Simulation summary

SrGa2S4 [I422] was studied in EV93, where its directional harmonic mean hole mass ⟨1/mh*⟩⁻¹ equals 0.980 mₑ.
Li2TlGaS4 [I-4] was studied in SOGGA, where its directional harmonic mean hole mass ⟨1/mh*⟩⁻¹ equals 0.778 mₑ.